According to r²SCAN, an interstitial O atom in wurtzite AlN (net spin 0 μB at charge 0 and 1 μB at charge -1) (remark: one charge is never the lowest (negative U); the carrier changes its orbital on the way; one vibration describes it poorly; from an extrapolated curve; such barriers missed their lab check, and real ones can be far lower) has a classical barrier for electron capture at charge state 0 (configuration-coordinate diagram) of 0.41 eV, a Marcus barrier for electron capture in charge state 0 of 0.18 eV and an Eb (Marcus), hole capture, q = -1 of 0.00 eV.
According to HSE06, Ir on Ti's site in rutile TiO2 [P42/mnm] (net spin 0 μB at charge -1 and 1 μB at charge -2) (remark: depends on the cell's size; from an extrapolated curve; such barriers missed their lab check, and real ones can be far lower) has a classical barrier for electron capture at charge state -1 (configuration-coordinate diagram) of 0.07 eV and a Marcus barrier for electron capture in charge state -1 of 0.07 eV.
At the DD-r2SCAN level, a Ti-site vacancy in antiferrodistortive SrTiO3 (net spin 1 μB at charge -3 and 0 μB at charge -4) (remark: one charge is never the lowest (negative U); depends on the cell's size; may include a distortion of the host itself; such barriers missed their lab check, and real ones can be far lower) shows a classical barrier for electron capture at charge state -3 (configuration-coordinate diagram) of 0.21 eV.
At the DD-r2SCAN level, a substitutional Zn impurity at the Zr site in monoclinic ZrO2 (net spin 0 μB at charge 0 and 1 μB at charge -1) (remark: one charge is never the lowest (negative U); one vibration describes it poorly; the carrier changes its orbital on the way; from an extrapolated curve; such barriers missed their lab check, and real ones can be far lower) shows a classical barrier for electron capture at charge state 0 (configuration-coordinate diagram) of 0.00 eV and a Marcus barrier for electron capture in charge state 0 of 0.00 eV.
At the DD-r2SCAN level, a substitutional Ni impurity at the Hf site in hafnon (HfSiO4) (net spin 3 μB at charge -1 and 2 μB at charge -2) (remark: a real capture probably passes through an excited state; from an extrapolated curve; such barriers missed their lab check, and real ones can be far lower) shows a height of the crossing point above the initial-state minimum in the configuration coordinate diagram, hole capture at q = -2 of 0.42 eV.
At the HISS level, a defect pair of an interstitial H atom and a Si-site vacancy in beta-Si3N4 [P63/m, No. 176] (net spin 1 μB at charge -2 and 0 μB at charge -3) (remark: one charge is never the lowest (negative U); from an extrapolated curve; such barriers missed their lab check, and real ones can be far lower) shows a height of the crossing point above the initial-state minimum in the configuration coordinate diagram, hole capture at q = -3 of 1.25 eV.
According to HISS, a substitutional Zn impurity at the Y site in cubic Y2O3 [Ia-3, No. 206] (on the Y site with 6 O neighbours at a mean 2.28 Å, net spin 0 μB at charge -1 and 1 μB at charge -2) (remark: it has rearranged away from the named sites; one charge is never the lowest (negative U); one vibration describes it poorly; from an extrapolated curve; such barriers missed their lab check, and real ones can be far lower) has a classical barrier for electron capture at charge state -1 (configuration-coordinate diagram) of 0.38 eV and a Marcus barrier for electron capture in charge state -1 of 0.38 eV.
According to HISS, a substitutional Ti impurity at the Ga site in zinc-blende GaSb (net spin 1 μB at charge 0 and 2 μB at charge -1) (remark: from an extrapolated curve; such barriers missed their lab check, and real ones can be far lower) has a height of the crossing point above the initial-state minimum in the configuration coordinate diagram, hole capture at q = -1 of 0.49 eV.
At the DD-r2SCAN level, a defect pair of a substitutional Sc impurity at the Ga site and a substitutional F impurity at the N site in wurtzite GaN [P63mc, No. 186] (net spin 0 μB at charge +2 and 1 μB at charge +1) (remark: one charge is never the lowest (negative U); one vibration describes it poorly; such barriers missed their lab check, and real ones can be far lower) shows a height of the crossing point above the initial-state minimum in the configuration coordinate diagram, hole capture at q = +1 of 0.54 eV.
According to HISS, a defect pair of an interstitial H atom and a substitutional S impurity at the O site in beta-Ga2O3 [C2/m, No. 12] (on the O site with 3 Ga neighbours at a mean 1.91 Å, net spin 0 μB at charge +3 and 1 μB at charge +2) (remark: a lower electronic state was found; one charge is never the lowest (negative U); the pair isn't bound at some charges; one vibration describes it poorly; from an extrapolated curve; such barriers missed their lab check, and real ones can be far lower) has a classical barrier for electron capture at charge state +3 (configuration-coordinate diagram) of 0.00 eV and a Marcus barrier for electron capture in charge state +3 of 0.01 eV.
At the DD-r2SCAN level, a defect pair of an O-site vacancy and a substitutional F impurity at the O site in alpha-Al2O3 [R-3c, No. 167] (net spin 0 μB at charge -1 and 1 μB at charge -2) (remark: a lower electronic state was found; the same atoms are lower as another defect; such barriers missed their lab check, and real ones can be far lower) shows a classical barrier for electron capture at charge state -1 (configuration-coordinate diagram) of 0.03 eV and a Marcus barrier for electron capture in charge state -1 of 0.03 eV.
According to HISS, a defect pair of an O-site vacancy and a substitutional Ga impurity at the Hf site in HfZrO4 [Pc, No. 7] (on the O site with 2 Hf + 1 Zr neighbours at a mean 2.11 Å, net spin 1 μB at charge +2 and 0 μB at charge +1) (remark: the host also self-traps holes; such barriers missed their lab check, and real ones can be far lower) has a height of the crossing point above the initial-state minimum in the configuration coordinate diagram, hole capture at q = +1 of 0.04 eV and an Eb (Marcus), hole capture, q = +1 of 0.04 eV.
According to HISS, a defect pair of a substitutional N impurity at the O site and a substitutional Mg impurity at the Zn site in monoclinic InGaZnO4 [P2/m, No. 10] (with its cations ordered, on the O site with 2 Ga + 2 Zn neighbours at a mean 2.03 Å, net spin 1 μB at charge +2 and 0 μB at charge +1, in a metastable form at charge +2) (remark: one charge is never the lowest (negative U); the pair isn't bound at some charges; such barriers missed their lab check, and real ones can be far lower) has a classical barrier for electron capture at charge state +2 (configuration-coordinate diagram) of 0.08 eV, a Marcus barrier for electron capture in charge state +2 of 0.09 eV and an Eb (Marcus), hole capture, q = +1 of 0.00 eV.
At the r²SCAN level, Nb on Ge's site in rutile GeO2 [P42/mnm] (net spin 0 μB at charge +1 and 1 μB at charge 0) (remark: such barriers missed their lab check, and real ones can be far lower) shows a classical barrier for electron capture at charge state +1 (configuration-coordinate diagram) of 0.04 eV, a Marcus barrier for electron capture in charge state +1 of 0.04 eV, a height of the crossing point above the initial-state minimum in the configuration coordinate diagram, hole capture at q = 0 of 0.64 eV and an Eb (Marcus), hole capture, q = 0 of 0.63 eV.
At the r²SCAN level, a defect pair of a Si-site vacancy and a substitutional B impurity at the C site in 4H-SiC (on the hexagonal site of Si and the quasi-cubic site of C, net spin 1 μB at charge 0 and 2 μB at charge -1, in a metastable form at charge 0) (remark: the same atoms are lower as another defect; may be a broken-symmetry spin state; such barriers missed their lab check, and real ones can be far lower) shows a height of the crossing point above the initial-state minimum in the configuration coordinate diagram, hole capture at q = -1 of 0.32 eV and an Eb (Marcus), hole capture, q = -1 of 0.25 eV.
At the r²SCAN level, a substitutional Pd impurity at the In site in zinc-blende InP [F-43m, No. 216] (net spin 3 μB at charge 0 and 2 μB at charge -1) (remark: the spin is unsure; from an extrapolated curve; such barriers missed their lab check, and real ones can be far lower) shows a classical barrier for electron capture at charge state 0 (configuration-coordinate diagram) of 0.20 eV and a height of the crossing point above the initial-state minimum in the configuration coordinate diagram, hole capture at q = -1 of 0.35 eV.
According to r²SCAN, Al on Ge's site next to S on Ge's site in diamond-cubic Ge [Fd-3m] (net spin 0 μB at charge +1 and 1 μB at charge 0) (remark: depends on the cell's size; from an extrapolated curve; such barriers missed their lab check, and real ones can be far lower) has a classical barrier for electron capture at charge state +1 (configuration-coordinate diagram) of 0.32 eV.
At the r²SCAN level, C on Si's site next to C on Si's site in diamond cubic Si [Fd-3m] (net spin 1 μB at charge -1 and 0 μB at charge -2) (remark: the pair isn't bound at some charges; such barriers missed their lab check, and real ones can be far lower) shows a classical barrier for electron capture at charge state -1 (configuration-coordinate diagram) of 0.01 eV, a Marcus barrier for electron capture in charge state -1 of 0.01 eV and an Eb (Marcus), hole capture, q = -2 of 1.23 eV.
According to r²SCAN, C on O's site next to Sn on Hf's site in monoclinic HfO2 [P21/c] (on the O site with 3 Hf neighbours at a mean 2.08 Å, net spin 2 μB at charge 0 and 1 μB at charge -1, in a metastable form at charge -1) (remark: one charge is never the lowest (negative U); the spin is unsure; the host also self-traps holes; such barriers missed their lab check, and real ones can be far lower) has a height of the crossing point above the initial-state minimum in the configuration coordinate diagram, hole capture at q = -1 of 0.63 eV and an Eb (Marcus), hole capture, q = -1 of 0.50 eV.
According to HSE06, Ag on In's site in bixbyite In2O3 [Ia-3] (on the In site with 6 O neighbours at a mean 2.18 Å, net spin 0 μB at charge +2 and 1 μB at charge +1) (remark: a lower electronic state was found; from an extrapolated curve; such barriers missed their lab check, and real ones can be far lower) has a classical barrier for electron capture at charge state +2 (configuration-coordinate diagram) of 0.46 eV.
According to r²SCAN, a F-site vacancy in alpha-CaF2 (net spin 1 μB at charge 0 and 0 μB at charge -1) (remark: such barriers missed their lab check, and real ones can be far lower) has a classical barrier for electron capture at charge state 0 (configuration-coordinate diagram) of 0.07 eV and a Marcus barrier for electron capture in charge state 0 of 0.08 eV.
According to HSE06, a substitutional Pt impurity at the Ga site in zinc-blende GaP (net spin 1 μB at charge -2 and 0 μB at charge -3) (remark: such barriers missed their lab check, and real ones can be far lower) has a classical barrier for electron capture at charge state -2 (configuration-coordinate diagram) of 0.00 eV and a Marcus barrier for electron capture in charge state -2 of 0.00 eV.
At the r²SCAN level, As on Se's site in zinc-blende ZnSe [F-43m] (net spin 0 μB at charge +1 and 1 μB at charge 0) (remark: one vibration describes it poorly; one charge would lose its carrier to a band; from an extrapolated curve; such barriers missed their lab check, and real ones can be far lower) shows a height of the crossing point above the initial-state minimum in the configuration coordinate diagram, hole capture at q = 0 of 0.49 eV.
According to HISS, a substitutional Mn impurity at the Sn site in tetragonal rutile SnO2 (net spin 4 μB at charge +1 and 3 μB at charge 0) (remark: such barriers missed their lab check, and real ones can be far lower) has a classical barrier for electron capture at charge state +1 (configuration-coordinate diagram) of 0.66 eV, a Marcus barrier for electron capture in charge state +1 of 0.66 eV, a height of the crossing point above the initial-state minimum in the configuration coordinate diagram, hole capture at q = 0 of 0.02 eV and an Eb (Marcus), hole capture, q = 0 of 0.02 eV.